{"compound": "Ti3MoGa2", "space_group": "No. 65", "system": "(100) surface, film 8.5 angstroms in thickness", "method": "r²SCAN", "average distance from each atom to its closest neighbor [Å]": 2.690, "height difference between the highest and lowest nuclei in the film [Å]": 6.502, "closest atom–atom distance [Å]": 2.629}
{"compound": "ScAgGa", "system": "(100) film, t_film ≈ 9 Å, surface ∥ parent {11-20}_hex, Pd replacing the outermost Ag", "method": "GGA-PBEsol", "average distance from each atom to its closest neighbor [Å]": 2.641, "vertical distance between the top and bottom atoms [Å]": 6.922, "first-neighbor distance from a substitutional site to the film's host atoms [Å]": 2.470}
{"compound": "AuCoO2", "space_group": "No. 166", "system": "(10-10) surface, film 8.3 angstroms in thickness", "method": "r²SCAN", "average distance from each atom to its closest neighbor [Å]": 1.919, "height difference between the highest and lowest nuclei in the film [Å]": 7.606, "closest atom–atom distance [Å]": 1.766}
{"compound": "SrZn2", "space_group": "No. 194", "system": "(10-10) surface, film 15.0 angstroms in thickness", "method": "GGA-PBEsol", "average distance from each atom to its closest neighbor [Å]": 2.822, "height difference between the highest and lowest nuclei in the film [Å]": 13.61, "closest atom–atom distance [Å]": 2.588}
{"compound": "PdNiCu4", "space_group": "No. 123", "system": "(110) surface, film 9.4 angstroms in thickness", "method": "r²SCAN", "average distance from each atom to its closest neighbor [Å]": 2.446, "height difference between the highest and lowest nuclei in the film [Å]": 7.930, "closest atom–atom distance [Å]": 2.372}
{"compound": "La2PtSe", "space_group": "No. 166", "system": "(10-10) surface, film 12.0 angstroms in thickness", "method": "r²SCAN", "average distance from each atom to its closest neighbor [Å]": 2.902, "height difference between the highest and lowest nuclei in the film [Å]": 10.78, "closest atom–atom distance [Å]": 2.764}
{"compound": "Ga2MnWO8", "space_group": "No. 65", "system": "(010) surface, film 10.0 angstroms in thickness", "method": "r²SCAN", "average distance from each atom to its closest neighbor [Å]": 1.887, "height difference between the highest and lowest nuclei in the film [Å]": 9.075, "closest atom–atom distance [Å]": 1.799}
{"compound": "Zr3NbGa2C2", "space_group": "P3m1", "system": "(11-20) surface, 6.5 Å film", "method": "r²SCAN", "average distance from each atom to its closest neighbor [Å]": 2.250, "height difference between the highest and lowest nuclei in the film [Å]": 4.974, "closest atom–atom distance [Å]": 2.039}
{"compound": "YCuPb", "system": "(10-10) film, around 8 angstroms thick, outermost copper swapped out for gold", "method": "GGA-PBEsol", "average distance from each atom to its closest neighbor [Å]": 2.836, "vertical distance between the top and bottom atoms [Å]": 6.937, "first-neighbor distance from a substitutional site to the film's host atoms [Å]": 2.869}
{"compound": "Sc3Pd2Cu", "space_group": "No. 164", "system": "(10-10) surface, film 8.0 angstroms in thickness", "method": "r²SCAN", "average distance from each atom to its closest neighbor [Å]": 2.681, "height difference between the highest and lowest nuclei in the film [Å]": 6.555, "closest atom–atom distance [Å]": 2.625}
{"compound": "CuAsSe2", "space_group": "Pna21", "system": "(100) surface, 3.8 Å film", "method": "r²SCAN", "average distance from each atom to its closest neighbor [Å]": 2.360, "height difference between the highest and lowest nuclei in the film [Å]": 1.439, "closest atom–atom distance [Å]": 2.344}
{"compound": "La2Se3", "space_group": "No. 11", "system": "(100) surface, film 8.2 angstroms in thickness", "method": "HSE06", "average distance from each atom to its closest neighbor [Å]": 2.949, "height difference between the highest and lowest nuclei in the film [Å]": 6.524, "closest atom–atom distance [Å]": 2.837}
{"compound": "MnRuNiAl", "space_group": "No. 216", "system": "(110) surface, film 6.2 angstroms in thickness", "method": "r²SCAN", "average distance from each atom to its closest neighbor [Å]": 2.487, "height difference between the highest and lowest nuclei in the film [Å]": 4.265, "closest atom–atom distance [Å]": 2.416}
{"compound": "MgGe2I6", "space_group": "C2/m", "system": "sheet, 2 layers", "method": "r2SCAN+rVV10", "average distance from each atom to its closest neighbor [Å]": 2.958, "vertical distance between the top and bottom atoms [Å]": 10.48, "mean layer spacing [Å]": 6.939}
{"compound": "Fe2Co5Ni2Si", "space_group": "No. 123", "system": "(110) surface, film 6.9 angstroms in thickness", "method": "GGA-PBEsol", "average distance from each atom to its closest neighbor [Å]": 2.348, "height difference between the highest and lowest nuclei in the film [Å]": 6.088, "closest atom–atom distance [Å]": 2.245}
{"compound": "PtPd3Ni4", "space_group": "No. 139", "system": "(100) surface, film 3.8 angstroms in thickness", "method": "r²SCAN", "average distance from each atom to its closest neighbor [Å]": 2.507, "height difference between the highest and lowest nuclei in the film [Å]": 2.507, "closest atom–atom distance [Å]": 2.472}
{"compound": "Y3PdZn2", "space_group": "No. 123", "system": "(110) surface, film 5.0 angstroms in thickness", "method": "r²SCAN", "average distance from each atom to its closest neighbor [Å]": 2.893, "height difference between the highest and lowest nuclei in the film [Å]": 2.982, "closest atom–atom distance [Å]": 2.789}
{"compound": "Ru5Co3", "space_group": "P3m1", "system": "(11-20) surface, 5.3 Å film", "method": "GGA-PBEsol", "average distance from each atom to its closest neighbor [Å]": 2.433, "height difference between the highest and lowest nuclei in the film [Å]": 3.855, "closest atom–atom distance [Å]": 2.305}
{"compound": "Sc5AsSe4", "space_group": "No. 71", "system": "(100) surface, film 3.8 angstroms in thickness", "method": "GGA-PBEsol", "average distance from each atom to its closest neighbor [Å]": 2.562, "closest atom–atom distance [Å]": 2.547}
{"compound": "HfRhNiSn", "space_group": "No. 216", "system": "(110) surface, film 6.7 angstroms in thickness", "method": "r²SCAN", "average distance from each atom to its closest neighbor [Å]": 2.660, "height difference between the highest and lowest nuclei in the film [Å]": 4.756, "closest atom–atom distance [Å]": 2.609}
{"compound": "RbAgInCl6", "space_group": "No. 5", "system": "(100) surface, film 13.8 angstroms in thickness", "method": "r²SCAN", "average distance from each atom to its closest neighbor [Å]": 2.534, "height difference between the highest and lowest nuclei in the film [Å]": 13.55, "closest atom–atom distance [Å]": 2.345}
{"compound": "SrIrSi", "space_group": "No. 198", "system": "(001) surface, film 9.7 angstroms in thickness", "method": "r²SCAN", "average distance from each atom to its closest neighbor [Å]": 2.507, "height difference between the highest and lowest nuclei in the film [Å]": 9.074, "closest atom–atom distance [Å]": 2.228}
{"compound": "SrSc4Zn5", "system": "(110) film, thickness ≈ 7 Å, indices referred to the ordered cell, Ca substituted for the outermost Sr", "method": "GGA-PBEsol", "average distance from each atom to its closest neighbor [Å]": 2.837, "vertical distance between the top and bottom atoms [Å]": 5.668, "first-neighbor distance from a substitutional site to the film's host atoms [Å]": 3.253}
{"compound": "YCoGe2", "space_group": "No. 63", "system": "(100) surface, film 4.1 angstroms in thickness", "method": "r²SCAN", "average distance from each atom to its closest neighbor [Å]": 2.485, "height difference between the highest and lowest nuclei in the film [Å]": 3.010, "closest atom–atom distance [Å]": 2.359}